Computed values

[DFT-r2SCAN] Ca6NbO8 (space group I4/mmm, no. 139): density of states within about 0.4 eV of the Fermi energy = 0.403 states/eV per atom
[DFT-r2SCAN] Fe3Ta2V(10-10) surface (space group P6_3/mmc, no. 194), 4.2 Å film (remark: doubtful): net magnetic moment μ = 1.08 μB/atom
[r2SCAN+SOC] AlC2RuZr4 (space group P-6m2, no. 187), Ge incorporated on the C sublattice (Ge_C), 1 in 8: energy of substitution = 2.99 eV
[r2SCAN+rVV10] YNiSiN (space group P4/nmm), (100) surface, 7.2 Å film: density of states within about 0.2 eV of the Fermi energy = 0.549 states/eV per atom
[DFT-r2SCAN] CaCu2Ge2Y (space group P-3m1, no. 164), neutral Y antisite on the Cu site (Y_Cu), 24-atom cell, from the pure elements: defect formation enthalpy ΔHf = 0.92 eV
[DFT-PBEsol] Pd4AgO8 (space group C2/m), (110) surface, 5.2 Å film: work function φ = 6.24 eV
[DFT (LDA)] CoNi3(100) surface (space group Imm2, no. 44), 6.1 Å film: density of states within about 0.2 eV of the Fermi energy = 1.570 states/eV per atom, spin polarization near the Fermi level = -75.90 %, highest spin magnetic moment among all atomic sites = 1.938 μB
[HSE12] CsCuNa2S2(100) surface (space group I4/mmm, no. 139), 4.9 Å film: calculated VBM–CBM gap = 2.75 eV
[DFT-HSE06] Zn2ZrTi3O10 (space group Cm): ΔHf = -2.83 eV atom⁻¹
[r2SCAN+SOC] ordered BaIn2.5Al1.5 (space group P-4m2, no. 115), neutral vacant Al site (Va_Al) (4-fold site), 30-atom cell: density of states within about 0.4 eV of the Fermi energy = 0.277 states/eV per atom
[PET-OMat-S (machine-learned potential)] AsAu3Ba6Sb2 (space group Immm, no. 71): cell volume per atom = 35.0 Å^3/atom
[BLYP] hexagonal CoGeMn, vanadium incorporated on the Mn sublattice, 1 in 12 (remark: doubtful: it includes the strain energy of another functional's geometry): energy of substitution = -0.02 eV
[DFT-HSE06] SrGa4O7 (space group C2/c) (remark: doubtful: it includes the strain energy of another functional's geometry): ΔHf = -2.19 eV atom⁻¹
[DFT-r2SCAN] 15R-SiC (space group R3m), Pt substituting for Si (site 4 of 5), 1 in 35: energy of substitution = 5.36 eV
[optB88-vdW] MoNi2Pt (space group I4/mmm, no. 139), neutral vacant Pt site (Va_Pt), 32-atom cell, from the pure elements (remark: doubtful: it includes the strain energy of another functional's geometry): defect formation enthalpy ΔHf = 1.98 eV
[r2SCAN+SOC] Ag2InY3(110) surface (space group P4/mmm, no. 123), 10.2 Å film: work function φ = 3.51 eV
[EV93] CScSeY(11-20) surface (space group R3m, no. 160), 8.9 Å film: ionisation energy = 3.48 eV
[optB88-vdW] RuTi2W (space group P4/mmm, no. 123), Pd incorporated on the Ru sublattice (Pd_Ru), 25% Pd: density of states within about 0.4 eV of the Fermi energy = 0.824 states/eV per atom
[mBEEF] Ta2V3W (space group R-3m, no. 166), neutral Ta antisite on the vanadium site (Ta_V), 24-atom cell: density of states within about 0.4 eV of the Fermi energy = 0.704 states/eV per atom
[optB88-vdW] Al2TeSe4 (space group I4/m), neutral Te-on-Se antisite, 28-atom cell, from the pure elements: defect formation enthalpy ΔHf = 0.67 eV
[r2SCAN+D3(BJ)] ordered Zr0.5Ti0.5Se2 (space group C2/m, no. 12), nanosheet, 1 layer: electron affinity (EA) = 5.44 eV
[DFT-PBEsol] BaTlSb (space group P63mc), (10-10) surface, 12.6 Å film: nearest-neighbor distance averaged over all atoms = 3.136 Å, distance between the top and bottom atomic planes of the slab = 11.37 Å, shortest interatomic distance = 3.014 Å
[DFT (LDA)] SnSe2, sheet: calculated VBM–CBM gap = 0.69 eV
[MS-PBEl] NiPdScSi3 (space group C2/m, no. 12), Pt incorporated on the Pd sublattice (Pt_Pd), 1 in 8: density of states within about 0.4 eV of the Fermi energy = 0.356 states/eV per atom
[r2SCAN+rVV10] Al3Ca2Ir2(001) surface (space group C2/m, no. 12), 12.8 Å film (remark: doubtful): density of states within about 0.2 eV of the Fermi energy = 0.426 states/eV per atom
[PBEsol+U] AgTbTe2 (space group P-42_1m, no. 113) (remark: not the ground state): net magnetic moment μ = 1.50 μB/atom
[DFT-PBEsol] MnNiSn(10-10) surface (space group P6_3/mmc, no. 194), 11.2 Å film: work function φ = 4.72 eV
[DFT-r2SCAN] MnS4Ti (space group P2/m, no. 10) (remark: doubtful: it includes the strain energy of another functional's geometry): ΔHf = -1.14 eV atom⁻¹
[rVV10] PdSe2Sn (space group R-3m, no. 166): density of states within about 0.2 eV of the Fermi energy = 0.603 states/eV per atom, average vF = 6.893 10⁵ m/s
[MS-PBEl] IrTi, (010)-oriented film, about 8 Å thick ({110} on the underlying tetragonal axes): work function φ = 4.32 eV
[DFT-PBEsol] CuGe2SrZn, (100)-oriented film, about 9 Å thick (on the ordered crystal's own axes): work function φ = 3.86 eV
[r2SCAN+D3(BJ)] NbO5V (space group C2/m, no. 12), Mo incorporated on the Nb sublattice (Mo_Nb), 1 in 6: average nearest-neighbor distance at the 6-coordinate dopant site = 1.962 Å, ΔV/V (per-atom volumes) = -0.924 %